compound & theory & segregation energy normalised per defect [eV] & excess volume Vex [Å] \\
\hline
a Σ17(223) grain boundary in Cu with its roomy atom taken out and S for its tight atom & PET-MAD (a learned potential) & -0.508 & 0.877 \\